Calculated properties

Ca$_{2}$GaSi$_{3}$ [Fmmm] / DFT (r2SCAN) / interband ε2 (0.5 eV): 22 / interband ε2 (0.75 eV): 24 / interband ε2 (1 eV): 42 / interband ε2 (1.25 eV): 21 / interband ε2 (1.5 eV): 10 / interband ε2 (2 eV): 5.1
La4SbP2O [Cmcm] / r2SCAN+rVV10 / interband ε2 (0.5 eV): 11 / interband ε2 (0.75 eV): 6.2 / interband ε2 (1 eV): 2.7 / interband ε2 (1.25 eV): 3.7 / interband ε2 (1.5 eV): 4.0 / interband ε2 (2 eV): 6.3
La$_{3}$Ni$_{4}$Si$_{2}$ [C2/m] / DFT (r2SCAN) / interband ε2 (0.5 eV): 67 / interband ε2 (0.75 eV): 46 / interband ε2 (1 eV): 36 / interband ε2 (1.25 eV): 27 / interband ε2 (1.5 eV): 21 / interband ε2 (2 eV): 17
TiNi$_{12}$Si$_{3}$ [P4/mmm] / DFT (r2SCAN) / interband ε2 (0.5 eV): 34 / interband ε2 (0.75 eV): 53 / interband ε2 (1 eV): 54 / interband ε2 (1.25 eV): 58 / interband ε2 (1.5 eV): 58 / interband ε2 (2 eV): 32
SrAg$_{2}$Zn$_{2}$ [P4/nmm] / DFT (r2SCAN) / interband ε2 (0.5 eV): 64 / interband ε2 (0.75 eV): 44 / interband ε2 (1 eV): 32 / interband ε2 (1.25 eV): 30 / interband ε2 (1.5 eV): 21 / interband ε2 (2 eV): 11
Y$_{3}$Mg$_{3}$RhPd$_{2}$ [P$\bar{6}$2m] / DFT (r2SCAN) / interband ε2 (0.5 eV): 92 / interband ε2 (0.75 eV): 55 / interband ε2 (1 eV): 41 / interband ε2 (1.25 eV): 25 / interband ε2 (1.5 eV): 21 / interband ε2 (2 eV): 11
Pt$_{2}$Au$_{2}$Zn$_{3}$ [C2/m] / DFT (r2SCAN) / interband ε2 (3 eV): 11 / interband ε2 (5 eV): 5.9
La$_{2}$Au$_{3}$Zn$_{4}$In [P$\bar{4}$m2] / DFT (r2SCAN) / interband ε2 (0.5 eV): 87 / interband ε2 (0.75 eV): 46 / interband ε2 (1 eV): 35 / interband ε2 (1.25 eV): 22 / interband ε2 (1.5 eV): 19 / interband ε2 (2 eV): 13
TiPt$_{12}$Sn$_{3}$ [P4/mmm] / DFT (r2SCAN) / interband ε2 (3 eV): 21 / interband ε2 (5 eV): 8.2
Pd8Cu2Ge [C2/m] / DFT (r2SCAN) / interband ε2 (0.5 eV): 94 / interband ε2 (0.75 eV): 67 / interband ε2 (1 eV): 53 / interband ε2 (1.25 eV): 41 / interband ε2 (1.5 eV): 30 / interband ε2 (2 eV): 20
Sc6PtAl5 [Cmmm] / DFT (r2SCAN) / interband ε2 (0.5 eV): 56 / interband ε2 (0.75 eV): 41 / interband ε2 (1 eV): 37 / interband ε2 (1.25 eV): 33 / interband ε2 (1.5 eV): 28 / interband ε2 (2 eV): 22
sulphotsumoite (Bi$_{3}$Te$_{2}$S) / r2SCAN+rVV10 / interband ε2 (3 eV): 30 / interband ε2 (5 eV): 3.3
Cs$_{2}$LiTlBi$_{2}$ [Ibam] / r2SCAN+rVV10 / interband ε2 (3 eV): 8.9 / interband ε2 (5 eV): 4.8
Sc$_{3}$Zr$_{2}$Sb$_{3}$ [P6$_{3}$/mcm] / DFT (r2SCAN) / interband ε2 (3 eV): 11 / interband ε2 (5 eV): 11
ScNbRu$_{2}$ [Pmma] / DFT (r2SCAN) / interband ε2 (3 eV): 24 / interband ε2 (5 eV): 16
Sc4HfAs5 [Immm] / DFT (r2SCAN) / interband ε2 (0.5 eV): 15 / interband ε2 (0.75 eV): 6.9 / interband ε2 (1 eV): 7.8 / interband ε2 (1.25 eV): 9.1 / interband ε2 (1.5 eV): 9.4 / interband ε2 (2 eV): 11
NbZn$_{3}$Ga$_{3}$ [R$\bar{3}$m] / DFT (r2SCAN) / interband ε2 (3 eV): 22 / interband ε2 (5 eV): 12
Cs$_{4}$Hg$_{3}$Br$_{10}$ [I4/mmm] / r2SCAN+rVV10 / interband ε2 (0.5 eV): 0.10 / interband ε2 (0.75 eV): 0.07 / interband ε2 (1 eV): 1.0 / interband ε2 (1.25 eV): 1.5 / interband ε2 (1.5 eV): 1.1 / interband ε2 (2 eV): 0.79
Ni$_{6}$CuAl [P4/mmm] / DFT (r2SCAN) / interband ε2 (0.5 eV): 69 / interband ε2 (0.75 eV): 70 / interband ε2 (1 eV): 51 / interband ε2 (1.25 eV): 36 / interband ε2 (1.5 eV): 25 / interband ε2 (2 eV): 19
CaCu$_{2}$Al$_{2}$ [P4/nmm] / DFT (r2SCAN) / interband ε2 (3 eV): 4.9 / interband ε2 (5 eV): 5.5
Nd$_{2}$Cu$_{2}$Cd [P4/mbm] / DFT (r2SCAN) / interband ε2 (3 eV): 12 / interband ε2 (5 eV): 6.0
Sc$_{4}$Ga$_{2}$S [C2/m] / DFT (r2SCAN) / interband ε2 (0.5 eV): 52 / interband ε2 (0.75 eV): 31 / interband ε2 (1 eV): 29 / interband ε2 (1.25 eV): 26 / interband ε2 (1.5 eV): 17 / interband ε2 (2 eV): 16
Pd$_{3}$CuAu$_{4}$ [C2/m] / DFT (r2SCAN) / interband ε2 (3 eV): 11 / interband ε2 (5 eV): 4.9
SrGeN [P4/nmm] / DFT (r2SCAN) / interband ε2 (0.5 eV): 6.2 / interband ε2 (0.75 eV): 2.7 / interband ε2 (1 eV): 2.7 / interband ε2 (1.25 eV): 4.5 / interband ε2 (1.5 eV): 2.7 / interband ε2 (2 eV): 1.3
CaYIr [F-43m] / DFT (r2SCAN) / interband ε2 (0.5 eV): 49 / interband ε2 (0.75 eV): 34 / interband ε2 (1 eV): 30 / interband ε2 (1.25 eV): 32 / interband ε2 (1.5 eV): 33 / interband ε2 (2 eV): 10
La3Cu11 [Immm] / DFT (r2SCAN) / interband ε2 (0.5 eV): 112 / interband ε2 (0.75 eV): 56 / interband ε2 (1 eV): 37 / interband ε2 (1.25 eV): 31 / interband ε2 (1.5 eV): 24 / interband ε2 (2 eV): 14
TiNbC2 [P4/mmm] / DFT (r2SCAN) / interband ε2 (0.5 eV): 16 / interband ε2 (0.75 eV): 9.6 / interband ε2 (1 eV): 7.7 / interband ε2 (1.25 eV): 7.6 / interband ε2 (1.5 eV): 7.9 / interband ε2 (2 eV): 8.7
Pd$_{7}$InBi$_{2}$Sb$_{2}$ [C2/m] / DFT (r2SCAN) / interband ε2 (3 eV): 9.2 / interband ε2 (5 eV): 5.5
Sr$_{3}$Zn$_{4}$Si$_{4}$ [Immm] / DFT (r2SCAN) / interband ε2 (3 eV): 15 / interband ε2 (5 eV): 7.4
ScTaN2 [P63/mmc] / DFT (r2SCAN) / interband ε2 (0.5 eV): 4.1 / interband ε2 (0.75 eV): 3.8 / interband ε2 (1 eV): 3.6 / interband ε2 (1.25 eV): 4.5 / interband ε2 (1.5 eV): 12 / interband ε2 (2 eV): 15
La12Ni6Zn [Im-3] / DFT (r2SCAN) / interband ε2 (3 eV): 12 / interband ε2 (5 eV): 6.0
Hf2NiAu3 [P4mm] / DFT (r2SCAN) / interband ε2 (3 eV): 20 / interband ε2 (5 eV): 11